First-principles data

formula & symmetry & theory & remark & formation energy [eV per atom] \\
\hline
Sc$_{6}$Co$_{3}$In$_{2}$Ga & Cmmm & PBEsol & - & -0.46 \\
Hf$_{2}$RuRh & Fm-3m & PBEsol & - & -0.78 \\
TaTiN & P-3m1 & OFR2 & - & -1.24 \\
MgPb$_{2}$SnS$_{4}$ & P2/m & r2SCAN & - & -0.81 \\
MgCd$_{3}$S$_{2}$Te$_{2}$ & Pm & PBEsol & - & -0.61 \\
ZrNbC & P-62m & SCAN+rVV10 & - & -0.15 \\
Li$_{2}$ZnBr$_{4}$ & P-42m & PBEsol & - & -1.37 \\
Sc2HfO & Cmmm & SevenNet-0 (machine-learned potential) & - & -1.50 \\
LaYAg$_{2}$ & Fm-3m & MS-B86bl & doubtful: it includes the strain energy of another functional's geometry & -0.33 \\
SrScPd$_{2}$Al & I-4m2 & HSE06 & - & -0.81 \\
In$_{6}$AsP$_{2}$Sb$_{3}$ & C2/m & HSE06 & - & -0.02 \\
PtNiAl$_{2}$ & Fm-3m & PBEsol & - & -0.83 \\
SrAu$_{2}$AgZn$_{2}$ & P-3m1 & PBEsol+D3 & - & -0.44 \\
Ge4S7Te & Pm & PET-MAD-S 1.6 (machine-learned potential) & doubtful: it includes the strain energy of another functional's geometry & -0.23 \\
CdZn$_{3}$Se$_{3}$Te & Cm & LAK & doubtful: it includes the strain energy of another functional's geometry & -0.75 \\
Ti$_{6}$IrPd & I4/mmm & r2SCAN & - & -0.44 \\